First-principles data

transition-state theory on HSE06-D3(BJ)//r2SCAN+rVV10 run on amorphous HfO2 with 6.7×10¹⁴ OH/cm², reaction O-H* + SiMe2(nOct)(NMe2) → O-SiMe2(nOct)* + HNMe2 (SiMe2(nOct)(NMe2) = (dimethylamino)dimethyl(octyl)silane), 2.39 nm² surface unit cell, gas-phase pressure of 10 Pa (remark: r2SCAN+rVV10 missed its lab check on sticking probabilities; a lower path may exist; includes a rearrangement of the surface; one patch of a glass that a learned potential made) finished: lg(r_net / s⁻¹) per site, competing pathways excluded, T = 150 °C = -11.7, lg(r_net / s⁻¹) per site, competing pathways excluded, T = 250 °C = -7.5, lg(r_net / s⁻¹) per site, competing pathways excluded, T = 350 °C = -4.8, lg(r_net / s⁻¹) per site, competing pathways excluded, T = 450 °C = -4.4
rev-vdW-DF2//r2SCAN+rVV10 run on pristine TiN(100), reaction [C6H5N]H* + Si2Cl6 → [C6H5N]Si(SiCl3)Cl2* + HCl at a full inhibitor layer of aniline (bound by aniline → C6H6N* + ½ H2; 4.5 per nm²), less one molecule per cell,, 1.78 nm² of surface per supercell (remark: not checked against measurements; from a constrained structure, not a true saddle) finished: transition-state energy relative to the separated reactants = 1.09 eV, activation barrier from the adsorbed state = 1.58 eV